InGaAlP₃ [P1, #1], neutral native P interstitial, 24-atom supercell by DFT (r2SCAN) → max. displacement of host atoms 1.095 Å
Y2SiSe [P4/mmm], neutral B interstitial, 32-atom cell by DFT-PBEsol → max. displacement of host atoms 0.296 Å
Cd3Se2Te [I-4m2], neutral Te interstitial, 30-atom cell by hybrid DFT (HSE06) → max. displacement of host atoms 1.390 Å
Sc₈As₃Te₄S [R3̄m, #166], neutral H interstitial, 32-atom supercell by DFT (r2SCAN) → max. displacement of host atoms 0.426 Å
Ti₃AlO [Cmcm, #63], neutral Al on the Ti site (15-fold site), 30-atom supercell by DFT (r2SCAN) → max. displacement of host atoms 0.112 Å
vanadium digermanide [I4/mmm, #139], neutral B interstitial, 27-atom supercell by DFT (r2SCAN) → max. displacement of host atoms 0.251 Å
Sc₅BiTe₄ [Immm, #71], neutral N interstitial, 30-atom supercell by DFT (r2SCAN) → max. displacement of host atoms 0.621 Å
lutetium oxysulfide [P3̄m1, #164], neutral native O interstitial, 30-atom supercell by hybrid DFT (HSE06) → max. displacement of host atoms 0.580 Å
CrPt2 [Fmmm], neutral B interstitial, 36-atom cell by DFT (r2SCAN) → max. displacement of host atoms 0.200 Å
Zr₆AuSn₂ [P31m, #157], neutral native Sn interstitial, 27-atom supercell by DFT (r2SCAN) → max. displacement of host atoms 2.649 Å
AuHf [P4/nmm, #129], neutral O interstitial, 32-atom supercell by DFT (r2SCAN) → max. displacement of host atoms 0.080 Å
La₃GaO [P4/mmm, #123], neutral native Ga interstitial, 25-atom supercell by DFT (r2SCAN) → max. displacement of host atoms 1.173 Å
Al₄Sb₃P [P4̄3m, #215], neutral native Al interstitial, 32-atom supercell by DFT-PBEsol → max. displacement of host atoms 0.201 Å
yttrium scandate [R3̄, #148], neutral F interstitial, 40-atom supercell by DFT (r2SCAN) → max. displacement of host atoms 0.812 Å
Mo₈Ga₄₀Ge [R3̄, #148], neutral B interstitial, 49-atom supercell by DFT (r2SCAN) → max. displacement of host atoms 0.440 Å
Fe₇Pt₃Ni₂ [P2/m, #10], neutral O interstitial, 24-atom supercell by DFT-PBEsol → max. displacement of host atoms 0.191 Å